Q: What does PBEsol give for interphase-boundary diffusion of Ag along coincidence-matched Cu(111)/N-terminated WC-prototype TaN(0001) (4:3 lattice match, 30° rotation, strains of -0.6% and -0.6% in TaN) (remark: the same calculation in r2SCAN missed its lab check; an idealized interface)?
A: The substitutional Ag energy relative to the most stable Ag site there is 0.00 eV and the energy of substitutional Ag paired with an Cu-site vacancy, relative to the lowest-energy Ag state there is 0.37 eV.